compound; case; method; result
gaseous SiMe2(OSiMe3)⁺; singlet, cation of: dimethyl(trimethylsiloxo)silicon; ωB97X-D3(BJ); "Si–C interatomic distance (central atom to ligand) 1.823 Å; Si–O interatomic distance (central atom to ligand) 1.549 Å; C-Si-C angle (at the central atom) 122 degrees; C-Si-O angle (at the central atom) 119 degrees"
reactant complex of the gas-phase ligand exchange Si(CH3)3(N(CH3)2) + SiH2Cl2 → SiCl(CH3)2(N(CH3)2) + SiH2ClCH3; S = 0; ωB97X-D3(BJ); "d(Si–C) for the bond broken by the reaction 1.86 Å; Mayer bond order for the silicon–carbon bond that undergoes cleavage in the reaction 1.19; d(Si–Cl) for the bond broken by the reaction 2.07 Å; Mayer bond order for the silicon–chlorine bond that undergoes cleavage in the reaction 1.07; Si–Cl distance (bond formed in the reaction) 3.50 Å; bond order (Mayer) of the Si–Cl bond formed on going from reactants to products 0.03"